compound & symmetry & method & result \\
\hline
MgZnSe2 (magnesium zinc selenide) & R3m, No. 160 & MACE-MPA-0 (machine-learned potential) & G_VRH 20.78 GPa; aggregate Young's modulus Y (VRH) 54.88 GPa; single-crystal elastic constant C11 84.88 GPa; single-crystal elastic constant C12 37.37 GPa; single-crystal elastic constant C13 30.26 GPa; single-crystal elastic constant C33 92.24 GPa \\
Pb2RuHfO6 & I4/m & SCAN & mean density of states in a window of roughly ±0.2 eV centred on E_F 0.276 states/eV per atom; spin polarization around the Fermi energy -100 %; maximum site-projected spin moment 1.398 μB \\